Computed values

According to r²SCAN, neutral V_P (site 3 of 4) in Au4InP10 (R3m) (30 atoms/cell) has a mean outward shift of the defect site's first shell of neighbours of -0.062 Å and a largest shift of a host atom of 0.309 Å.

According to DFT-LDA, MgZn2Se3 (I-4m2) (remark: doubtful: it includes the strain energy of another functional's geometry) has a formation energy of -0.83 eV per atom.

According to r²SCAN+SOC, ordered BaMg0.75Zn0.25 (P4/mmm) has a density of states within about 0.4 eV of the Fermi level of 0.897 states/eV per atom.

According to r²SCAN, Ag_Pd (6-fold site) in LuPdAl (P31m) (site fraction 1/9) has a substitution energy of 1.63 eV.

According to r²SCAN+D3(BJ), an ultrathin sheet of MgSn2O3 (Pmmn) (1-layer) has a cleavage energy of 0.35 J/m².

At the DFT-LDA level, YZn4Ga2 (Cmmm) (remark: doubtful: it includes the strain energy of another functional's geometry) shows a formation energy of -0.30 eV per atom.

According to PET-OMat-S (machine-learned potential), FeSbSe(001) surface (P21/c) (film thickness 11.3 Å) has a surface energy of 0.83 J/m².

According to GGA-PBEsol, the (11-20) surface of TiHf2NbC4 (R3m) (6.4 Å film) has a work function of 3.55 eV.

According to HSE, TiNb7(100) surface (I4/mmm) (film thickness 6.9 Å) has a work function of 4.79 eV.

According to GGA-PBEsol, Cd_Cu in AgCu (R-3m) (site fraction 1/16) has a density of states within about 0.4 eV of the Fermi level of 0.303 states/eV per atom.

According to HSE, K2CdSn (Cmcm) has a computed widest gap near the Fermi level of 0.302 eV and a computed gap between filled and empty levels of 0.302 eV.

According to LAK, S_P in chromium monophosphide (P-6m2) (doped with 5.56% sulfur) has a density of states within about 0.4 eV of the Fermi level of 0.487 states/eV per atom.

According to HSE, neutral V_Rh in SrRhGe2Si (I4mm) (pure-element reservoirs, 45-atom supercell) (remark: doubtful: it includes the strain energy of another functional's geometry) has a formation energy of 2.82 eV.

According to r²SCAN+D3(BJ), Lu substituting for Ca in PbFCl-type CaHCl (P4/nmm) (1 in 8) has a net spin moment of the cell of 1 μB and a largest spin moment on one atom of 0.124 μB.

According to DFT-LDA, Ga_Si in CdI2-type silicon(IV) sulfide (site fraction 1/9) has a computed widest gap near the Fermi level of 1.064 eV and a computed gap between filled and empty levels of 0.000 eV.

According to GGA-PBEsol, Zr3NiCu2Al3 (P-62m) has a volume of 16.0 Å³ per atom.

According to AM05, Ta2NbW5Ge2Si14 (P4mm) (far pair) has a density of states within about 0.4 eV of the Fermi level of 0.235 states/eV per atom.

According to r²SCAN+D3(BJ)-ATM, Ge_Bi in LaBiO4 (P21/c) (site fraction 1/4) has a net spin moment of the cell of 1 μB and a largest spin moment on one atom of 0.619 μB.

According to GGA-PBEsol, CoNi2InSb (P-6m2) has a lattice constant a of 4.125 Å and a lattice constant c of 5.119 Å.

At the rVV10 level, I_Se (site 1 of 2) in ordered MoSe0.5Te1.5 (P1) (site fraction 1/4) shows a substitution energy of 1.00 eV.

According to DFT-LDA, neutral V_Si in CuGaSiSe4 (I-4) (pure-element reservoirs, 35-atom supercell) (remark: doubtful: it includes the strain energy of another functional's geometry) has a formation energy of 2.54 eV.

According to HISS, the (110) surface of CuAsTe3 (Cmc21) (12.4 Å film) has a computed band gap of 0.68 eV.

At the MACE-MPA-0 (machine-learned potential) level, Y3Au4Ga2 (C2/m) shows a bulk modulus of 85 GPa.

At the r²SCAN level, TaIrO4(100) surface (C2/m) (film thickness 11.9 Å) shows an electron affinity of 5.37 eV.

At the vdW-DF3-opt1 level, A15 niobium stannide (Pm-3n) shows a density of states within about 0.4 eV of the Fermi level of 1.183 states/eV per atom.

At the HSE level, a (010) slab of Sr2Zn3O5 (thickness: approx. 8 Å, indexing: ordered cell, substitution: Cd for outermost Zn) shows an ionization potential of 4.99 eV.

At the GGA-PBEsol level, Ag substituting for Pt in LaPt4Zn (F-43m) (1 in 16) (remark: doubtful: this method may have relaxed the cell to another structure than the given one) shows a density of states within about 0.4 eV of the Fermi level of 0.370 states/eV per atom.

According to DFT-LDA, ZrTaSe2Te2 (P-3m1) has a density of states within about 0.4 eV of the Fermi level of 0.421 states/eV per atom.

At the HSE level, a neutral C vacancy (site 1 of 3) in Ta3Nb2C5 (Immm) (50-atom cell) shows a density of states within about 0.4 eV of the Fermi level of 0.286 states/eV per atom.

At the GGA-PBEsol level, ScPd7Ga2(100) surface (I4/mmm) (film thickness 6.0 Å) shows a work function of 4.59 eV.

According to MACE-MPA-0+D3(BJ) (machine-learned potential), neutral Te_In (site 3 of 3) in indium(II) telluride (C2/m) (supercell of 36 atoms, under indium-rich conditions) has a formation energy of 1.65 eV.

At the HSE level, Zn substituting for Au in Zr3Au2Al (Fd-3m) (1 in 8) (remark: doubtful: it includes the strain energy of another functional's geometry) shows a substitution energy of 0.45 eV.